Computed values

HISS predicts that Sc4Sb2AsTe [No. 65] (lattice parameters set to Sc4Bi2AsTe values) has a density of states within about 0.2 eV of the Fermi level of 0.286 states/eV per atom.